First-principles data

Sr2NiAuIn4 (Amm2, no. 38); DFT (r2SCAN); DOS at the Fermi level: 0.43 per eV per atom
MgCu5Ga7 (Imm2, no. 44); DFT (r2SCAN); DOS at the Fermi level: 0.25 per eV per atom